Calculated properties

Task: estimate the hybrid DFT (HSE06) result for a pair made of a magnesium-for-silicon substitution and a beryllium-for-silicon substitution (Mg(Si)–Be(Si)) in 4H-SiC (4H polytype, charge 0, spin 1, on the hexagonal site of Si and the hexagonal site of Si, about C1 symmetry, nucleus: C with 3 Si at 1.85 to 1.86 Å and 1 Mg at 2.16 Å, 3.39 Å from the atom with the most spin) (remark: may be spin-contaminated).
Answer: isotropic ¹³C hyperfine coupling constant 22.2 MHz, axial component b of the carbon-13 hyperfine tensor (A∥ = a + 2b) 17.3 MHz, Voronoi spin population of the atom 0.372 electrons, Ns↑ − Ns↓ in the atom's PAW sphere 0.013 electrons and p-orbital spin population in the atom's PAW sphere 0.205 electrons